| compound | functional | remark | result |
|---|---|---|---|
| a-AlPBOx (Al:P:B = 65:24:11) | r2SCAN+rVV10 | a learned potential made the glass; this method failed its lab check; its conductivities tend to be low | diffuson thermal conductivity (Allen-Feldman) at 300 K 0.994 W/m-K; coefficient of thermal diffusivity at 300 K 0.469 mm²/s |
| amorphous indium gallium tin oxide (In₀.₅₇Ga₀.₂₄Sn₀.₁₉O₁.₅₉₅) | r2SCAN with HSE06's shift | a learned potential made the glass | real part of the refractive index at 633 nm 2.082 |